## tetragonal ordered Sr0.8Ca0.2Te in No. 139, 600 K
r2SCAN+rVV10 results
lattice thermal conductivity (a): 3.8 W/(m K)
lattice thermal conductivity (b): 3.8 W/(m K)
lattice thermal conductivity (c): 2.8 W/(m K)

## orthorhombic ordered Mg0.5Cd0.5S in No. 33
r2SCAN results
isochoric specific heat at 298 K: 0.448 J/(g K)

## cubic CrSbTe in No. 198, 600 K
r2SCAN results
median free path (heat carriers): 60 nm
median speed (heat carriers): 2.0 km/s
median lifetime (heat carriers): 31 ps

## AgC4N3 in Ima2
r2SCAN and r2SCAN+rVV10 results
electronic permittivity: 3.38
ionic permittivity: 2.38
refractive index: 1.84
birefringence: 0.347
reflectance below the gap: 0.087
electronic polarisability: 12.5 Å³ per formula unit